Simulation summary

monoclinic HfO2 (P21/c), La on Hf's site next to interstitial Li, in its lowest form at each charge by r²SCAN (remark: the supercell may bias an open shell's anisotropy; not checked against measurements) → lowest principal value of the force dipole tensor at defect charge q = +2, Fermi level at the top of the valence band (positive when it dilates the crystal) 12.4 eV, intermediate principal value of the force dipole tensor (elastic dipole, positive for dilation of the crystal) in the +2 charge state, EF at the valence band top 19.0 eV, elastic dipole tensor, max. principal value (q = +2, EF at VBM, > 0 for expansion) 30.6 eV
α-quartz SiO2 (P3221), C on O's site next to N on O's site, in its lowest form at each charge by r²SCAN (remark: the supercell may bias an open shell's anisotropy; depends on the cell's size; not checked against measurements) → lowest eigenvalue of the elastic dipole tensor in charge state 0 (positive for lattice expansion) -10.7 eV, intermediate principal elastic dipole component, charge 0 (sign convention: positive = expansive) -2.2 eV, highest principal component of the elastic dipole tensor, P_max (charge state 0, positive for expansion of the host) 4.0 eV
rutile germanium dioxide (P4₂/mnm), Sb-As pair (Sb(Ge)–As(Ge)), ground-state structure at each charge state q by HSE06 (remark: the pair may not be bound; not checked against measurements) → lowest principal value of the force dipole tensor at defect charge q = +2, Fermi level at the top of the valence band (positive when it dilates the crystal) 7.0 eV, intermediate principal value of the force dipole tensor (elastic dipole, positive for dilation of the crystal) in the +2 charge state, EF at the valence band top 11.9 eV, elastic dipole tensor, max. principal value (q = +2, EF at VBM, > 0 for expansion) 12.4 eV
wurtzite GaN (P63mc), As on N's site next to Be on Ga's site, in its lowest form at each charge by DD-r²SCAN (remark: not checked against measurements) → lowest eigenvalue of the elastic dipole tensor in charge state 0 (positive for lattice expansion) 9.7 eV, intermediate principal elastic dipole component, charge 0 (sign convention: positive = expansive) 11.4 eV, highest principal component of the elastic dipole tensor, P_max (charge state 0, positive for expansion of the host) 12.9 eV
carbon (C) (Fd-3m), H-Sn pair (Hᵢ–Sn(C)), ground-state structure at each charge state q by DD-r²SCAN (remark: the pair may not be bound) → lowest principal value of the force dipole tensor at defect charge q = -1, Fermi level at the top of the valence band (positive when it dilates the crystal) 43.9 eV, intermediate principal value of the force dipole tensor (elastic dipole, positive for dilation of the crystal) in the -1 charge state, EF at the valence band top 56.7 eV, elastic dipole tensor, max. principal value (q = -1, EF at VBM, > 0 for expansion) 91.8 eV
3C-silicon carbide, B-Al pair (B(C)–Al(Si)), ground-state structure at each charge state q by r²SCAN (remark: not checked against measurements) → lowest eigenvalue of the elastic dipole tensor in charge state 0 (positive for lattice expansion) 1.6 eV, intermediate principal elastic dipole component, charge 0 (sign convention: positive = expansive) 16.6 eV, highest principal component of the elastic dipole tensor, P_max (charge state 0, positive for expansion of the host) 16.6 eV
wurtzite zinc oxide, Cu-Al pair (Cu(Zn)–Al(Zn)), ground-state structure at each charge state q by r²SCAN (remark: not checked against measurements) → lowest principal value of the force dipole tensor at defect charge q = +1, Fermi level at the top of the valence band (positive when it dilates the crystal) -3.2 eV, intermediate principal value of the force dipole tensor (elastic dipole, positive for dilation of the crystal) in the +1 charge state, EF at the valence band top -1.3 eV, elastic dipole tensor, max. principal value (q = +1, EF at VBM, > 0 for expansion) -0.6 eV